- skippenite (Bi₂TeSe₂) (R3̄m, #166), holes: HSE06 + spin-orbit coupling thermopower at room temperature for a doping level of 1e+18 cm⁻³ 473 uV/K, thermopower at room temperature for a doping level of 1e+19 cm⁻³ 318 uV/K, thermopower at room temperature for a doping level of 1e+20 cm⁻³ 147 uV/K, thermopower at room temperature for a doping level of 1e+21 cm⁻³ 49 uV/K